{"compound": "amorphous InGaZnO₄", "system": "O atom (bonded to 1 In, 1 Ga and 1 Zn; 2.42 Å from the defect) at an O vacancy (charge 0; the missing O was bonded to 2 Ga and 1 Zn; nearest metals Ga at 1.3 Å, Zn at 1.9 Å, Ga at 2.5 Å, Ga at 3.1 Å and Zn at 3.4 Å)", "method": "r2SCAN", "remark": "such values missed their lab check; a learned potential made the glass", "NQCC C_Q for ¹⁷O [MHz]": 4.75, "quadrupole asymmetry parameter η": 0.35}